First-principles data

1. TiFe6P4 (P-6m2): r2SCAN Ti 3d orbital occupancy per atom 3.0, titanium 3d band centre (filled states only, Fermi level at zero) -2.43 eV, Fe 3d orbital occupancy per atom 6.9, iron 3d band centre (filled states only, Fermi level at zero) -2.51 eV, P 3p orbital occupancy per atom 3.8, phosphorus 3p band centre (filled states only, Fermi level at zero) -5.37 eV
2. pyrochlore yttrium pyrogermanate (Fd-3m, #227): r2SCAN Y 4d orbital occupancy per atom 1.1, occupied Y 4d band center relative to the valence band maximum -2.66 eV, Ge 4s orbital occupancy per atom 0.6, occupied Ge 4s band center relative to the valence band maximum -7.18 eV, Ge 4p orbital occupancy per atom 1.0, occupied Ge 4p band center relative to the valence band maximum -4.20 eV
3. Tb5Zr3Ni16As12 (P-62m): r2SCAN As 4s orbital occupancy per atom 1.5, arsenic 4s band centre (filled states only, Fermi level at zero) -12.41 eV, As 4p orbital occupancy per atom 3.9, arsenic 4p band centre (filled states only, Fermi level at zero) -4.69 eV
4. Na2Al2SiS6 (Cc, #9): r2SCAN Al 3p orbital occupancy per atom 1.6, Si 3p orbital occupancy per atom 2.2, S 3p orbital occupancy per atom 4.8, occupied S 3p band center relative to the valence band maximum -1.83 eV
5. YAuP2 (P4/nmm, #129): r2SCAN Y 4d orbital occupancy per atom 2.1, Au 5d orbital occupancy per atom 9.7, gold 5d band centre (filled states only, Fermi level at zero) -4.61 eV, P 3p orbital occupancy per atom 3.7, phosphorus 3p band centre (filled states only, Fermi level at zero) -2.92 eV
6. Bi3GaS6 (Cmc21, #36): r2SCAN+rVV10 S 3p orbital occupancy per atom 4.7, occupied S 3p band center relative to the valence band maximum -2.07 eV
7. Na2SrMnV2O8 (P21/c): r2SCAN+U Mn 3d orbital occupancy per atom 5.1, occupied Mn 3d band center relative to the valence band maximum -2.57 eV, V 3d orbital occupancy per atom 3.0, occupied V 3d band center relative to the valence band maximum -4.57 eV, O 2p orbital occupancy per atom 5.0, occupied O 2p band center relative to the valence band maximum -3.57 eV
8. BaSi2S5 (Fd-3m, #227): r2SCAN+rVV10 Ba 5p orbital occupancy per atom 6.0, occupied Ba 5p band center relative to the valence band maximum -11.94 eV, Si 3p orbital occupancy per atom 2.2, S 3p orbital occupancy per atom 4.8, occupied S 3p band center relative to the valence band maximum -2.03 eV
9. PbMn(SeO4)2 (R32): r2SCAN+U Pb 6s orbital occupancy per atom 2.0, occupied Pb 6s band center relative to the valence band maximum -6.26 eV, Pb 6p orbital occupancy per atom 0.8, occupied Pb 6p band center relative to the valence band maximum -3.54 eV, Mn 3d orbital occupancy per atom 5.1, occupied Mn 3d band center relative to the valence band maximum -1.84 eV
10. HgBeTe2 (Pna21): r2SCAN+rVV10 Hg 5d orbital occupancy per atom 10, occupied Hg 5d band center relative to the valence band maximum -6.97 eV, Te 5s orbital occupancy per atom 1.6, occupied Te 5s band center relative to the valence band maximum -11.36 eV, Te 5p orbital occupancy per atom 4.5, occupied Te 5p band center relative to the valence band maximum -2.62 eV
11. GdCu4Ag (F-43m): r2SCAN Gd 5d orbital occupancy per atom 2.7, gadolinium 5d band centre (filled states only, Fermi level at zero) -2.73 eV, Gd 4f orbital occupancy per atom 7.1, gadolinium 4f band centre (filled states only, Fermi level at zero) -5.09 eV, Cu 3d orbital occupancy per atom 9.7, copper 3d band centre (filled states only, Fermi level at zero) -3.10 eV
12. LaMg2Au4Zn (R-3m, #166): r2SCAN Zn 3d orbital occupancy per atom 10, zinc 3d band centre (filled states only, Fermi level at zero) -7.75 eV
13. Sc5Hf5Sn6 (Amm2, #38): r2SCAN Sc 3d orbital occupancy per atom 1.9, scandium 3d band centre (filled states only, Fermi level at zero) -1.66 eV, Hf 5d orbital occupancy per atom 3.0, hafnium 5d band centre (filled states only, Fermi level at zero) -1.77 eV, Sn 5s orbital occupancy per atom 1.3, tin 5s band centre (filled states only, Fermi level at zero) -8.02 eV
14. ErFe4Ge2 (Pnnm, #58): r2SCAN Er 5d orbital occupancy per atom 2.4, erbium 5d band centre (filled states only, Fermi level at zero) -2.64 eV, Fe 3d orbital occupancy per atom 6.8, iron 3d band centre (filled states only, Fermi level at zero) -2.46 eV, Ge 4s orbital occupancy per atom 1.4, germanium 4s band centre (filled states only, Fermi level at zero) -9.46 eV
15. ordered Sn0.125Ge0.875 (P-43m, #215): r2SCAN Sn 5s orbital occupancy per atom 1.3, tin 5s band centre (filled states only, Fermi level at zero) -8.05 eV, Sn 5p orbital occupancy per atom 2.5, tin 5p band centre (filled states only, Fermi level at zero) -3.52 eV, Ge 4s orbital occupancy per atom 1.3, germanium 4s band centre (filled states only, Fermi level at zero) -9.30 eV
16. Ca3NbO6 (R-3, #148): r2SCAN Nb 4d orbital occupancy per atom 2.5, niobium 4d band centre (filled states only, Fermi level at zero) -3.08 eV, O 2p orbital occupancy per atom 5.1, oxygen 2p band centre (filled states only, Fermi level at zero) -1.52 eV
17. LaCuGa2Al (I-4m2, #119): r2SCAN La 5d orbital occupancy per atom 2.2, lanthanum 5d band centre (filled states only, Fermi level at zero) -2.28 eV, La 4f orbital occupancy per atom 0.1, lanthanum 4f band centre (filled states only, Fermi level at zero) -1.71 eV, Cu 3d orbital occupancy per atom 9.7, copper 3d band centre (filled states only, Fermi level at zero) -3.12 eV
18. CoNb3S6 (P6322, #182): r2SCAN Co 3d orbital occupancy per atom 7.6, cobalt 3d band centre (filled states only, Fermi level at zero) -2.39 eV, Nb 4d orbital occupancy per atom 4.1, S 3p orbital occupancy per atom 4.5, sulfur 3p band centre (filled states only, Fermi level at zero) -3.85 eV
19. Tl2AgBrCl2 (Cmcm): r2SCAN+rVV10 Tl 6s orbital occupancy per atom 1.9, occupied Tl 6s band center relative to the valence band maximum -4.06 eV, Tl 6p orbital occupancy per atom 0.8, Ag 4d orbital occupancy per atom 9.9, occupied Ag 4d band center relative to the valence band maximum -2.17 eV, Br 4p orbital occupancy per atom 5.5
20. Ti8C3N3S2 (P-3m1, #164): r2SCAN S 3p orbital occupancy per atom 4.6, sulfur 3p band centre (filled states only, Fermi level at zero) -5.45 eV
21. LiRaLaTeO6 (F-43m, #216): r2SCAN La 5d orbital occupancy per atom 1.1, occupied La 5d band center relative to the valence band maximum -2.23 eV, La 4f orbital occupancy per atom 0.2, occupied La 4f band center relative to the valence band maximum -1.35 eV, Te 5s orbital occupancy per atom 0.7, occupied Te 5s band center relative to the valence band maximum -8.75 eV
22. La2Cu3Au2 (C2/m, #12): r2SCAN La 5d orbital occupancy per atom 2.2, lanthanum 5d band centre (filled states only, Fermi level at zero) -2.58 eV, La 4f orbital occupancy per atom 0.2, lanthanum 4f band centre (filled states only, Fermi level at zero) -2.34 eV, Cu 3d orbital occupancy per atom 9.7, copper 3d band centre (filled states only, Fermi level at zero) -3.00 eV
23. V4O7F5 (P1, #1): r2SCAN+U V 3d orbital occupancy per atom 2.8, occupied V 3d band center relative to the valence band maximum -4.34 eV, O 2p orbital occupancy per atom 4.6, occupied O 2p band center relative to the valence band maximum -3.38 eV, F 2p orbital occupancy per atom 5.6, occupied F 2p band center relative to the valence band maximum -5.07 eV
24. BOS (P1): r2SCAN+rVV10 B 2p orbital occupancy per atom 1.3, occupied B 2p band center relative to the valence band maximum -6.60 eV, O 2p orbital occupancy per atom 4.7, occupied O 2p band center relative to the valence band maximum -6.07 eV, S 3p orbital occupancy per atom 4.0, occupied S 3p band center relative to the valence band maximum -3.53 eV